When RbKSr₂Bi₂ in P4mm is calculated with r²SCAN+rVV10 shifted to the HSE06 gap, the refractive index in the long-wavelength limit is 2.60, the optical dielectric constant is 6.74, the refractive index n (λ = 589 nm) is 3.26, the long-wavelength birefringence is 0.052, the Δn(589 nm) is 0.063 and the direct optical absorption onset E_onset at 1 μm⁻¹ is 1.55 eV.
When Ba₃Al₂Bi₄ in C2/c is calculated with r²SCAN+rVV10 shifted to the HSE06 gap, the refractive index in the long-wavelength limit is 3.57, the optical dielectric constant is 12.7, the refractive index n (λ = 589 nm) is 4.07, the long-wavelength birefringence is 0.192, the Δn(589 nm) is 0.472 and the direct optical absorption onset E_onset at 1 μm⁻¹ is 1.18 eV.
We ran r²SCAN+rVV10 shifted to the HSE06 gap on KHoZnSe₃ in Cmcm and found that its refractive index in the long-wavelength limit is 2.33, its optical dielectric constant is 5.43, its refractive index n (λ = 589 nm) is 2.46, its long-wavelength birefringence is 0.116, its Δn(589 nm) is 0.149 and its Abbe value is 13.
We ran r²SCAN+rVV10 shifted to the HSE06 gap on Ag2HgGeSe3S in Cm and found that its refractive index in the long-wavelength limit is 2.97, its optical dielectric constant is 8.82, its refractive index n (λ = 589 nm) is 3.17, its long-wavelength birefringence is 0.179, its Δn(589 nm) is 0.341 and its direct optical absorption onset E_onset at 1 μm⁻¹ is 0.87 eV.
When AcHfIrO₆ in P312 is calculated with r²SCAN shifted to the HSE06 gap, the refractive index in the long-wavelength limit is 2.30, the optical dielectric constant is 5.30, the refractive index n (λ = 589 nm) is 2.21, the long-wavelength birefringence is 0.228, the Δn(589 nm) is 0.938 and the direct optical absorption onset E_onset at 1 μm⁻¹ is 1.68 eV.
When Na₂PbTcF₈ in P2/m is calculated with r²SCAN shifted to the HSE06 gap, the refractive index in the long-wavelength limit is 1.61, the optical dielectric constant is 2.60, the refractive index n (λ = 589 nm) is 1.64, the long-wavelength birefringence is 0.059, the Δn(589 nm) is 0.069 and the Abbe value is 33.
When Cs₂Mg₂Te₃ in C2/m is calculated with r²SCAN+rVV10 shifted to the HSE06 gap, the refractive index in the long-wavelength limit is 2.15, the optical dielectric constant is 4.63, the refractive index n (λ = 589 nm) is 2.28, the long-wavelength birefringence is 0.014, the Δn(589 nm) is 0.025 and the direct optical absorption onset E_onset at 1 μm⁻¹ is 3.27 eV.
We ran r²SCAN shifted to the HSE06 gap on NaEuMo2O8 in I-4 and found that its refractive index in the long-wavelength limit is 2.03, its optical dielectric constant is 4.13, its refractive index n (λ = 589 nm) is 2.09, its long-wavelength birefringence is 0.057, its Δn(589 nm) is 0.067 and its Abbe value is 19.
We ran r²SCAN shifted to the HSE06 gap on parakeldyshite (Na2ZrSi2O7) in P-1 and found that its refractive index in the long-wavelength limit is 1.67, its optical dielectric constant is 2.80, its refractive index n (λ = 589 nm) is 1.69, its long-wavelength birefringence is 0.038, its Δn(589 nm) is 0.041 and its Abbe value is 52. As measured, it has a refractive index of 1.692 (parakeldyshite, single crystal, at 589 nm).
When PbFe₂(P₂O₇)₂ in P-1 is calculated with r²SCAN+U shifted to the HSE06 gap, the refractive index in the long-wavelength limit is 1.81, the optical dielectric constant is 3.28, the refractive index n (λ = 589 nm) is 1.85, the long-wavelength birefringence is 0.046, the Δn(589 nm) is 0.056 and the Abbe value is 24.
We ran r²SCAN+U shifted to the HSE06 gap on BaLaBiNiO₆ in P1 and found that its refractive index in the long-wavelength limit is 2.27, its optical dielectric constant is 5.15, its refractive index n (λ = 589 nm) is 2.43, its long-wavelength birefringence is 0.054, its Δn(589 nm) is 0.066 and its direct optical absorption onset E_onset at 1 μm⁻¹ is 2.61 eV.
When K₂CdCl₄ in Pbam is calculated with r²SCAN+rVV10 shifted to the HSE06 gap, the refractive index in the long-wavelength limit is 1.67, the optical dielectric constant is 2.79, the refractive index n (λ = 589 nm) is 1.69, the long-wavelength birefringence is 0.012, the Δn(589 nm) is 0.013 and the Abbe value is 42.
We ran r²SCAN+rVV10 shifted to the HSE06 gap on C₁₀H₁₈CaCl₂N₂O₄ in P2₁/c and found that its refractive index in the long-wavelength limit is 1.62, its optical dielectric constant is 2.63, its refractive index n (λ = 589 nm) is 1.64, its long-wavelength birefringence is 0.063, its Δn(589 nm) is 0.067 and its Abbe value is 59.
When Li2O2 in R3m is calculated with r²SCAN shifted to the HSE06 gap, the refractive index in the long-wavelength limit is 1.65, the optical dielectric constant is 2.73, the refractive index n (λ = 589 nm) is 1.67, the long-wavelength birefringence is 0.369, the Δn(589 nm) is 0.388 and the Abbe value is 43.
When HgGeWO₆ in P312 is calculated with r²SCAN shifted to the HSE06 gap, the refractive index in the long-wavelength limit is 2.24, the optical dielectric constant is 5.04, the refractive index n (λ = 589 nm) is 2.34, the long-wavelength birefringence is 0.066, the Δn(589 nm) is 0.063 and the Abbe value is 17.
We ran r²SCAN+rVV10 shifted to the HSE06 gap on Cs₂U₃S₈ in C2/m and found that its refractive index in the long-wavelength limit is 3.00, its optical dielectric constant is 9.03, its refractive index n (λ = 589 nm) is 2.66, its long-wavelength birefringence is 1.942, its Δn(589 nm) is 0.525 and its direct optical absorption onset E_onset at 1 μm⁻¹ is 0.52 eV.